Simulation summary

Calculations on Ba₁₀Ge₇O₃ in P6̄m2 with r2SCAN+rVV10, with independent particles yield an imaginary part of the film's refractive index at 248 nm of 1.78 and an optical constant n of the film at a wavelength of 248 nm of 1.88.
With r2SCAN with the gap of HSE06, with independent particles, we obtain for PbBiVO₅ in C2/m an imaginary part of the film's refractive index at 248 nm of 0.69 and an optical constant n of the film at a wavelength of 248 nm of 3.03.
Calculations on La₄SbTe₇ in P4̄m2 with r2SCAN+rVV10, with independent particles yield an imaginary part of the film's refractive index at 248 nm of 2.31 and an optical constant n of the film at a wavelength of 248 nm of 2.34.
With r2SCAN, with independent particles, we obtain for Mn₅SiB₂ in I4/mcm an imaginary part of the film's refractive index at 248 nm of 2.19 and an optical constant n of the film at a wavelength of 248 nm of 2.12.
With r2SCAN+U with the gap of HSE06, with independent particles, we obtain for Na₃Cu₂FeO₆ in C2/m an imaginary part of the film's refractive index at 248 nm of 0.90 and an optical constant n of the film at a wavelength of 248 nm of 1.34.
With r2SCAN, with independent particles, we obtain for Mn in Im-3m an imaginary part of the film's refractive index at 248 nm of 2.91 and an optical constant n of the film at a wavelength of 248 nm of 1.91.
Calculations on pyrochlore Lu₂Ru₂O₇ with r2SCAN with the gap of HSE06, with independent particles yield an imaginary part of the film's refractive index at 248 nm of 1.11 and an optical constant n of the film at a wavelength of 248 nm of 2.48.
Calculations on MgTeO3 in Pbca with r2SCAN with the gap of HSE06, with independent particles yield an imaginary part of the film's refractive index at 248 nm of 0.04 and an optical constant n of the film at a wavelength of 248 nm of 2.43.
With r2SCAN, with independent particles, we obtain for Heusler Co2FeSn in Fm-3m an imaginary part of the film's refractive index at 248 nm of 1.74 and an optical constant n of the film at a wavelength of 248 nm of 2.05.
With r2SCAN, with independent particles, we obtain for Sc₅Ga₃ in C2/m an imaginary part of the film's refractive index at 248 nm of 1.80 and an optical constant n of the film at a wavelength of 248 nm of 2.32.
With r2SCAN+rVV10 with the gap of HSE06, with independent particles, we obtain for ordered Ge₀.₇₅Si₀.₂₅Te in R3m an imaginary part of the film's refractive index at 248 nm of 2.43 and an optical constant n of the film at a wavelength of 248 nm of 0.96.
Calculations on BaAg₂Sn₂ in I4/mmm with r2SCAN+rVV10, with independent particles yield an imaginary part of the film's refractive index at 248 nm of 2.07 and an optical constant n of the film at a wavelength of 248 nm of 1.58.